DFT results

Q: What does PBEsol on HSE06 geometries give for an Al monovacancy next to Ga incorporated on the Al sublattice (VAl–GaAl) in AlN (charge 0, spin 3/2, about Cs symmetry, nucleus: Al with 4 N at 1.86 to 1.89 Å, 1.86 Å from the atom with the most spin, mean of 2 alike, the lower in isotropic coupling's size of 2 such) (remark: the isotropic part lacks core polarization)?
A: The isotropic hyperfine parameter a for ²⁷Al is -6.75 MHz and the ²⁷Al dipolar hyperfine coupling b (A∥ = a_iso + 2b) is 0.37 MHz.